Simulation summary

PBEsol+D3(BJ) gives I substituting for Se in Cs4KCuO2Se (P4/mmm) (1 in 4) (remark: doubtful: the moment doesn't fit the electron count, so bands are partly filled on this k-mesh) a net spin moment of the cell of 0.750 μB and a largest spin moment on one atom of 0.009 μB.
HSE gives Cl substituting for S (site 3 of 6) in MgCd2Zn3S6 (P3m1) (1 in 24) (remark: doubtful) a net spin moment of the cell of 0.500 μB and a largest spin moment on one atom of 0.021 μB.